formula, system, theory, remark, electron affinity [eV]
Pt2SSe3, sheet, LDA, doubtful, 4.21
gallium(II) sulfide, two-dimensional structure, PBEsol, -, 3.88
MgSn5O6, two-dimensional structure, PBEsol, doubtful, 2.33
GeSb2Se2Te2, "two-dimensional structure, biaxial strain ε∥ = +0.75%", TPSS, doubtful, 5.33
GaSbSeTe2, two-dimensional structure, LDA, -, 5.21
WMoTe4, two-dimensional structure, PBEsol, -, 3.65
NaSbSeTe, "sheet, -2.4% uniaxial strain along a shortest lattice vector", PBEsol, -, 4.37
SbAsSe2Te, two-dimensional structure, PBE, doubtful, 4.85
Mo3S4Se2, two-dimensional structure, PBE, doubtful, 3.72
BiSbSe3, two-dimensional structure, PBE, -, 5.04
As2SeS2, two-dimensional structure, r2SCAN, -, 3.69
WSSe, two-dimensional structure, PBE, doubtful, 4.07
Sb2STe2, "two-dimensional structure, biaxial strain ε∥ = +1.5%", HSE06@PBE, "doubtful: the k-points may have missed a band edge, or a crossing of bands", 4.73
SnCrTe3, two-dimensional structure, PW91, -, 4.70
MoSeTe, "two-dimensional structure, εxx = +3%, other strain components zero, x ∥ shortest lattice vector", LAK, doubtful, 3.56
ScAsSe2Te, two-dimensional structure, MS2, doubtful, 4.27
yttrium(III) chloride, "two-dimensional structure, at the lattice parameters of InCl3", PBE0@PBE, -, 2.67
Sb2Te3, "sheet, -3% biaxial strain in its plane", PBE+D3(BJ), -, 3.66
InGaSe2, sheet, PBEsol, doubtful, 4.20
PdPtSe2S2, "sheet, +0.75% uniaxial strain along a shortest lattice vector", HSE06@PBE, -, 3.88
Mn2PAsS6, sheet, PBE, doubtful, 4.64
AlN, sheet, LDA, -, 2.63
BiInTe3, two-dimensional structure, PBE, doubtful, 4.69
GeSb2Te4, "sheet, +2% uniaxial strain along a shortest lattice vector, other dimensions held", RPBE, -, 3.93